Simulation summary

La-doped anatase TiO<sub>2</sub> with 2 La substituting for Ti and 1 oxygen vacancy per 8 formula units, relaxed to zero stress, lowest-energy configuration sampled, SG P1, axes as in ideal anatase, a ≤ b by DFT (LDA) (remark: not checked against measurements; the anatase cell is probably only metastable; the anatase cell is partly reconstructed) => lattice constant a 3.704 Å, lattice parameter b 3.920 Å, lattice parameter c 10.778 Å, volume per formula unit 38.45 Å³, maximum lattice angle deviation from 90° 9.3 °
SiGe (F-43m) with Ga on 3.7% of the Ge sites (8.7×10²⁰ cm⁻³), ordered alloy, periodic array of neutral dopants, at the undoped r2SCAN lattice, no spin-orbit coupling by TASK on r²SCAN geometries (remark: not checked against measurements) => VBM shift upon doping, with host-core alignment 0.144 eV, retained spectral weight at the valence band maximum (VBM) 95 %, Ga character of the VBM 4.9 %, CBM energy of the doped crystal relative to the pristine CBM, after alignment at the host cores 0.070 eV, remaining spectral weight at the bottom of the conduction band 99 %, CBM weight on Ga 1.2 %
gaseous SnMe3Cl⁻, doublet, anion of: chlorotrimethyltin by ωB97X-D3(BJ) => zero-point energy correction 2.900 eV
Al(CH<sub>3</sub>CH(CH<sub>2</sub>)CH<sub>3</sub>)Br<sub>2</sub> on the Al/Sc-terminated Al<sub>3</sub>Sc(111) surface by detailed balance with unit sticking on RPBE//rev-vdW-DF2 (remark: the same calculation in rev-vdW-DF2 missed its lab check on binding energies) => log₁₀ of the desorption rate coefficient in s⁻¹ at 200 °C 10.3, log₁₀ of the desorption rate coefficient in s⁻¹ at 300 °C 11.6, log₁₀ of the desorption rate coefficient in s⁻¹ at 400 °C 12.4
SiCl<sub>2</sub>SiCl<sub>3</sub>(ads) on IrSi(011) (b < a < c setting) with outermost Si layer by r²SCAN+rVV10//rev-vdW-DF2 (remark: the same calculation in rev-vdW-DF2 missed its lab check; some starts fell apart, so it may be short-lived) => ΔE<sub>f</sub> (vs. HCl(g), SiH<sub>4</sub>(g), H<sub>2</sub>(g)) -6.16 eV
hydrogen-terminated silicon (111) surface with one H on each topmost atom, recoil ejection of Si from the surface, kick along the outward normal to the Si atom, which has 4 Si-Si bonds to the surface and lies 2.26 Å below the highest atom, 1.15 nm² cell at 0 K, one trajectory after a recoil of 13.28 eV by r²SCAN molecular dynamics => strongest attractive force pulling the silicon atom back towards the surface 3.49 eV/Å, vertical rise Δz of Si at maximum force 0.63 Å, angle between the flight direction and the surface normal as the Si comes clear 8 °, surface-parallel component of the Si kinetic energy at escape 0.01 eV, total kinetic energy of the slab atoms at the moment the Si comes clear 1.15 eV, maximum atomic displacement in the slab as the Si atom clears the surface 1.48 Å
pristine α-Al<sub>2</sub>O<sub>3</sub>(0001), ordered monolayer of the carboxylic acid C12H24O2 (R-COOH → RCOO* + H*, R = undecyl, H* on a surface anion), 1-molecule cell, 2.56 molecules/nm² by rev-vdW-DF2 (remark: this kind of calculation missed its lab check) => height of the monolayer's topmost atom above that of the uncoated surface, excluding hydrogen atoms 9.7 Å
TiN (100), bare, reaction [C2H6N]* + Ru(C6H6)(chd) → [C2H6N]Ru(C6H6)* + chd (Ru(C6H6)(chd) = (benzene)(1,3-cyclohexadiene)ruthenium) at a full inhibitor layer of bis(dimethylamino)dimethylsilane (bound by SiMe2(NMe2)2 → SiC4H12N* + C2H6N*; 1.1 per nm²), surface cell area 1.78 nm² by r²SCAN+rVV10 (remark: not checked against measurements; from a constrained structure, not a true saddle; the true top may be higher) => saddle-point energy relative to the isolated reactants 1.95 eV
pristine Ir(111), (dimethylamino)trimethylsilane adsorbed, lateral cell area 1.02 nm², under 10 Pa of gas by transition-state theory on r²SCAN+rVV10 => log10 of the equilibrium site occupancy (fraction of sites) by the intact molecule at 250 °C, neglecting reactions -1.5
gas-phase dissociative electron attachment e⁻ + CrO2HEt → Cr(O)HEt + O⁻ by CCSD(T)//ωB97X-D3(BJ) (remark: not checked against measurements; some of this molecule's thresholds have a large triples correction) => thermochemical threshold at 0 K 4.40 eV
reaction Ni(EtCp)2(g) + 4 SiH3Cl(g) → NiSi2(s) + 2 cyclo[C(CCH2)CHCHCHCH](g) + 2 SiCl2(g) + 9 H2(g) by optB88-vdW//rev-vdW-DF2 (remark: this method missed its lab check, putting depositions too far uphill) => electronic energy change of the reaction, ΔE 6.65 eV, free energy change of the reaction at 200 °C, 1 bar of each gas 0.78 eV, free energy change of the reaction at 300 °C, 1 bar of each gas -0.22 eV, free energy change of the reaction at 400 °C, 1 bar of each gas -1.24 eV
bare CoSi<sub>2</sub>(111) slab whose topmost trilayer is Si–Co–Si, surface Co atom (bonded to 7 Si, and to O of the adsorbate; 0.7 Å below the adsorbate-free surface's top heavy atom) beside intact adsorbed HCHO, adsorbed at a surface density of 0.91 × 10¹⁴ per cm² by PBEsol ΔSCF on r²SCAN+rVV10 geometries (remark: its lab check passed, but had no case like this) => Co 2p3/2 binding energy shift relative to the substrate peak -0.37 eV
monoclinic HfO<sub>2</sub>(-111) hydroxylated to 2.3 bridged and 2.3 terminal OH groups/nm², N atom (bonded to 2 C and Hf, and to Hf of the surface) of intact adsorbed HfCp(NMe2)3, adsorbed at a surface density of 0.76 × 10¹⁴ per cm² by r²SCAN+rVV10 => shortest N–C bond 1.48 Å, maximum N–C bond length 1.49 Å, d(N–Hf) 2.19 Å, N(adsorbate)-Hf(surface) bond distance 2.40 Å, height along the surface normal, measured from the adsorbate-free slab's topmost heavy atom 0.9 Å
Te-doped Pbcn HfO<sub>2</sub> (6.25 cat.% Te), zero stress, one Hf<sub>30</sub>Te<sub>2</sub>O<sub>64</sub> special quasirandom structure (SQS) by HSE06 on r²SCAN+rVV10 geometries (remark: not checked against measurements) => total energy relative to the ferroelectric orthorhombic phase (Pca21) 10.0 meV per formula unit
low-density a-InGaZnO<sub>4</sub> (ρ = 4.75 g/cm³), Zn atom (bonded to 3 O; 2.67 Å from the defect) at interstitial H (charge -1; as a hydroxyl; nearest metals Ga at 2.4 Å, Zn at 2.7 Å, In at 2.7 Å, In at 2.9 Å and Ga at 2.9 Å) by LAK on r²SCAN geometries (remark: such values missed their lab check; a learned potential made the glass; it may ionize in a larger cell; metals trap two of the electrons, and in HSE06 such forms are almost never as stable as charge +1) => zinc-67 quadrupolar coupling C_Q 49.2 MHz
amorphous oxide with a metal composition of In:Ga:Zn = 1:3:2, O atom (bonded to 2 In and 1 Ga at 1.85 to 2.09 Å), sample 4, generated by quenching, no defect introduced by LAK on r²SCAN geometries (remark: such values missed their lab check; a learned potential made the glass) => ¹⁷O C_Q 4.15 MHz
beta-silicon nitride, chromium dopant on a silicon site, total magnetic moment 2 μB for q = 0 and 3 μB for q = -1 by DFT (r2SCAN) (remark: from an extrapolated curve; such barriers missed their lab check, and real ones can be far lower) => electron capture barrier E<sub>b</sub> (classical, CCD, initial charge state q = 0) 1.25 eV
a-SiO<sub>2</sub> with a surface OH coverage of 4.1 per nm², reaction O-H* + hexyne → O-(hexyne·H)* (hexyne = 3-hexyne), surface cell area 1.45 nm² by ωB97M-V//r²SCAN+rVV10 (remark: not checked against measurements; one patch of a glass that a learned potential made; the slab has a lower form) => energy of the adsorbed products relative to the separated reactants, with surface annealing -1.49 eV
surface reaction Al(C<sub>2</sub>H<sub>5</sub>)<sub>2</sub>* + Ti(CH<sub>3</sub>)Cl<sub>3</sub>* → Al(C<sub>2</sub>H<sub>5</sub>)<sub>2</sub>Cl* + Ti(CH<sub>3</sub>)Cl<sub>2</sub>* on the Al-terminated γ-TiAl(110) surface by harmonic transition-state theory on optB88-vdW//rev-vdW-DF2 (remark: the same calculation in rev-vdW-DF2 missed its lab check on barriers; a reactant or product has no intact minimum) => log10(k<sub>rev</sub>/s⁻¹) at 300 °C, per site at unit coverages 9.5
anatase titanium dioxide, selenium dopant on an oxygen site by DD-RSH-CAM => (0/2+) CTL above the VBM 3.21 eV, (0/2+) CTL below the CBM 1.45 eV
ordered In<sub>0.75</sub>Al<sub>0.25</sub>As in P-43m, No. 215, lanthanum dopant on an aluminum site, ordered phase of the alloy, optimal growth conditions for incorporation, chemical potentials of -3.56 eV (La) and -1.12 eV (Al) relative to their elemental references by r²SCAN+rVV10 with HSE06 band edges (remark: not converged with the cell's size; not checked against measurements) => formation energy (charge +2, Fermi level at VBM) 2.74 eV, formation energy (charge +1, Fermi level at VBM) 2.17 eV, formation energy (charge 0, Fermi level at VBM) 1.98 eV, midgap formation energy 1.98 eV
amorphous oxide with a metal composition of In:Ga:Zn = 1:3:6, O atom (bonded to 1 In, 1 Ga and 1 Zn; 2.43 Å from the defect) at interstitial H (charge -1; as a hydroxyl; nearest metals Zn at 2.5 Å, Ga at 2.5 Å, In at 2.6 Å, Zn at 2.6 Å and Zn at 2.9 Å) by LAK on r²SCAN geometries (remark: such values missed their lab check; a learned potential made the glass; metals trap two of the electrons, and in HSE06 such forms are almost never as stable as charge +1; includes a lasting rearrangement of the glass) => ¹⁷O C_Q 4.26 MHz
clean NiAl(110) slab, Cl atom (bonded to P; one of 3 alike) of intact adsorbed PCl3, adsorbed at a surface density of 1.08 × 10¹⁴ per cm² by PBEsol ΔSCF on r²SCAN+rVV10 geometries (remark: not checked against measurements; at best metastable, as a reacted form is lower) => chemical shift of the chlorine 2p3/2 binding energy relative to chlorine bonded to phosphorus in PCl<sub>3</sub> vapour, corrected by adding the work function of the adsorbate-free surface -2.48 eV
Cu2O(100) with 5.6 bridging OH per nm² (a model of copper's native oxide), reaction Ru(EtCp)2 → C14H17Ru* + H* (by C-H scission, and then H2O leaves to the gas; Ru(EtCp)2 = bis(ethylcyclopentadienyl)ruthenium) at a full inhibitor layer of aniline (bound by aniline + OH* → C6H6N* + H2O; 4.2 per nm²), less one molecule per cell,, 1.43 nm² cell by rev-vdW-DF2//r²SCAN+rVV10 (remark: not checked against measurements) => energy of the adsorbed products relative to the separated reactants 0.58 eV, reaction energy between isolated reactants and isolated products 1.53 eV
Sn-doped monoclinic HfO<sub>2</sub> (P21/c) with 6.25% of cation sites substituted, zero stress, one Hf<sub>30</sub>Sn<sub>2</sub>O<sub>64</sub> special quasirandom structure (SQS) by DFT-PBEsol (remark: not checked against measurements) => total energy relative to the ferroelectric orthorhombic phase (Pca21) -55.5 meV per formula unit
a free-standing (0001) film of 6 cation layers cut from α (corundum, R-3c) Ga2O3, indexed on a 5.0 × 5.0 × 13.4 Å cell, with 1 H2O taken up on each face per 22 Å² cell by one-shot HSE06 on r²SCAN+rVV10 orbitals and geometries (remark: the same calculation in r2SCAN+rVV10 missed its lab check) => specific surface energy (mean of both faces, relative to the crystal and free H2O at 0 K) 0.25 J m-2, total-energy change on adsorption per H<sub>2</sub>O added to the pristine slab (negative if stabilizing) -1.091 eV
H-elimination step cyclo[CCH<sub>2</sub>CH<sub>2</sub>CHCHCH<sub>2</sub>CH<sub>2</sub>CH]* → cyclo[CCCH<sub>2</sub>CH<sub>2</sub>CHCHCH<sub>2</sub>CH<sub>2</sub>]* + H* on an Ru(0001) slab by harmonic transition-state theory on rev-vdW-DF2 (remark: this method missed its lab check on barriers) => log₁₀ of the forward rate constant k<sub>f</sub> (s⁻¹) at 200 °C 13.0, log₁₀ of the forward rate constant k<sub>f</sub> (s⁻¹) at 300 °C 13.1, log₁₀ of the forward rate constant k<sub>f</sub> (s⁻¹) at 400 °C 13.1, log10(k<sub>rev</sub>/s⁻¹) at 300 °C, per site at unit coverages 7.4
prereaction complex for gas-phase formation of RhH(SiHCl2)Cl(PF3) from RhCl(PF3) and SiH2Cl2 by oxidative addition (OA), total spin 1 by ωB97X-D3(BJ) => distance between the Si and H atoms whose bond is broken in the reaction 1.46 Å, bond order (Mayer) of the Si–H bond broken on going from reactants to products 0.96, Rh-Si bond distance (bond that forms during the reaction) 3.20 Å, Rh-Si MBO (bond formed on reaction) 0.04, Rh-H bond distance (bond that forms during the reaction) 3.71 Å, Rh-H MBO (bond formed on reaction) 0.00
gaseous As(O)H2⁺, cation of: dihydridooxoarsenic by ωB97M-V//ωB97X-D3(BJ) => lowest-energy spin multiplicity 1
In at the Cu(111)/3C-SiC(111) coincidence interface with Si-terminated SiC, 1 solute per 0.72 nm², 13:9 surface unit cell match, twist angle 13.9°, SiC strain -1.4% and -1.4% by DFT-PBEsol (remark: the same calculation in r2SCAN missed its lab check; an idealized interface, with no sites tried inside the SiC; the conductor would break within itself first; includes a transfer of charge that parted faces wouldn't have) => Rice-Wang change in cleavage work per impurity atom (negative when embrittling), impurity left on the SiC side of the cleaved interface -1.85 eV
amorphous indium zinc oxide with an atomic In:Zn ratio of 1:3, O atom (of a hydroxyl; neighbours Zn at 1.94 Å (which has 4 O), Zn at 1.97 Å (4 O), Zn at 2.09 Å (4 O); H at 1.015 Å; 1.02 Å from the defect) at interstitial H (charge +1; as a hydroxyl; nearest metals Zn at 2.4 Å, Zn at 2.5 Å, Zn at 2.5 Å, Zn at 2.5 Å and In at 2.6 Å), spectrum broadened by 1 eV, photon energies calibrated using the experimental ZnO peak by r²SCAN with a full core hole (remark: not checked against measurements; a learned potential made the glass) => σ<sub>peak</sub> (O K-edge absorption, 1st of 3 peaks) 1.29 Mb, O K-edge XAS intensity at the top of peak 2 of 3 (as a cross section) 0.91 Mb, O K-edge absorption cross section at the 3rd of 3 peaks 0.51 Mb
zinc-blende Ge<sub>0.5</sub>Si<sub>0.5</sub> in F-43m, No. 216, interstitial tungsten atom, ordered cell, neutral defect density 1e20 cm⁻³ by HSE06 (partly with r²SCAN force constants) + T-matrix and Boltzmann transport (remark: the same calculation in r2SCAN missed its lab check; from a small supercell, whose images affect the defect strongly; the real, disordered material conducts heat much less well) => lattice thermal conductivity at room temperature with defect scattering from force-constant changes only (defect mass neglected) 58.1 W m⁻¹ K⁻¹